- F-for-O substitution in amorphous Ga-Zn oxide with 2 Ga to every 1 Zn, at an O site with original Ga–O bond lengths of 1.85, 1.90 and 1.90 Å: HSE06 (relaxed in HSE06) (remark: a learned potential made the glass; not checked against measurements; one site in one model) E_CBM - E(−/+) -0.06 eV
- oxygen interstitial (O_i) in amorphous In-Zn oxide with In:Zn = 1:3, at a site where it rests at charge 0 as a peroxide ion, with O bonded to Zn at 1.94 Å, Zn at 2.09 Å, In at 2.42 Å, and O bonded to Zn at 2.01 Å, In at 2.16 Å, Zn at 2.50 Å: HSE06 (relaxed in HSE06) (remark: a learned potential made the glass; not checked against measurements, and a related check on crystals missed; the RPA puts such levels lower in energy; one site in one model) E_CBM - E(2−/0) 0.38 eV
- interstitial H in amorphous In-Ga-Zn oxide (In:Ga:Zn = 5:1:6), mean over sites: HSE06 (remark: a learned potential made the glass; not checked against measurements; the RPA puts such levels lower in energy) energy below the CB edge at which the +1 and -1 charge states have equal formation energies (only the hydride counted for -1) -1.06 eV
- one N atom replacing one O atom in amorphous In-Ga-Zn oxide (In:Ga:Zn atomic ratio 4:1:1), at the oxygen site with four indium nearest neighbours at 2.14, 2.18, 2.24 and 2.40 Å prior to defect formation: HSE06 (relaxed in HSE06) (remark: a learned potential made the glass; not checked against measurements, and a related check on crystals missed; one site in one model) E_CBM - E(0/+) 0.63 eV, E_CBM - E(−/0) 0.63 eV, E(−/+) - E_VBM 1.57 eV, E(0/+) - E_VBM 1.57 eV, E(−/0) - E_VBM 1.57 eV
- interstitial H in amorphous InGaZnO4 of low density (5.53 g/cm³), 168-atom sample no. 2: r2SCAN (remark: a learned potential made the glass; not checked against measurements; the RPA puts such levels lower in energy) (+1/-1) transition level below the conduction band minimum (most stable site for each charge state, hydride only for charge -1) -1.03 eV
- one Cl atom replacing one O atom in amorphous In-Ga-Zn oxide (In:Ga:Zn atomic ratio 2:1:2), O site, original bond lengths 1.80 Å (Ga), 1.96 Å (Zn), 2.10 Å (In): r2SCAN (remark: a learned potential made the glass; not checked against measurements; one site in one model; in a larger cell the conduction band may take its electrons) E_CBM - E(−/+) -2.13 eV
- peroxide center from intrinsic hole trapping (q = +2) in amorphous indium-gallium-zinc oxide with a metal atom ratio of 3:1:1, localized within a few Å of a VBM O site, initially with d(O–Zn) = 1.93 Å and d(O–In) = 2.15, 2.22, 2.26 Å: HISS (remark: a learned potential made the glass; not checked against measurements, and a related check on crystals missed; one site in one model) E_CBM - E(0/2+) 1.80 eV, E(0/2+) - E_VBM 1.43 eV
- N_O in a-In2O3, at the oxygen site with four indium nearest neighbours at 2.10, 2.18, 2.21 and 2.22 Å prior to defect formation: r2SCAN (remark: a learned potential made the glass; not checked against measurements, and a related check on crystals missed; a single hole may be bound too weakly; one site in one model) E_CBM - E(0/+) -0.17 eV, E_CBM - E(−/0) 0.06 eV, E(0/+) - E_VBM 1.12 eV, E(−/0) - E_VBM 0.89 eV
- interstitial oxygen in amorphous indium gallium zinc oxide (In:Ga:Zn = 1:3:6), at a site where it rests at charge 0 as a peroxide ion, with O bonded to Ga at 1.95 Å, Zn at 2.00 Å, Zn at 2.23 Å, and O bonded to In at 2.31 Å, In at 2.36 Å: HSE06 (relaxed in HSE06) (remark: a learned potential made the glass; not checked against measurements, and a related check on crystals missed; one site in one model; includes a lasting rearrangement of the glass) E_CBM - E(2−/−) 1.60 eV, E(2−/0) - E_VBM 1.40 eV, E(2−/−) - E_VBM 1.01 eV
- an O vacancy in amorphous In-Zn oxide (In:Zn = 1:5), mean over samples: HSE06 (relaxed in HSE06) (remark: a learned potential made the glass; not checked against measurements; the RPA puts such levels lower in energy; some of its traps are shallow in r2SCAN, and may ionise in a larger cell) defect level +2/0 below EC (positive = below the CBM), with each charge state at its minimum-energy site -0.31 eV
- one Cl atom replacing one O atom in amorphous In-Ga-Zn oxide (In:Ga:Zn atomic ratio 1:2:1), O site originally coordinated by two Ga (1.84, 1.93 Å), one In (2.10 Å) and one Zn (2.30 Å): r2SCAN (remark: a learned potential made the glass; not checked against measurements; one site in one model; in a larger cell the conduction band may take its electrons; the ion has left its site, so it's more like an interstitial near a neutral vacancy; includes a lasting rearrangement of the glass) E_CBM - E(−/+) -0.67 eV
- interstitial hydrogen in amorphous indium gallium zinc oxide (In:Ga:Zn = 1:1:2), S7 (162-atom structural model): DD-PBE0 (remark: a learned potential made the glass; not checked against measurements; corrected for the glass's own relaxation) (+1/-1) transition level below the conduction band minimum (most stable site for each charge state, hydride only for charge -1) -0.31 eV, defect level +1/-1 below EC (positive = below the CBM), with each charge state at its minimum-energy site -0.09 eV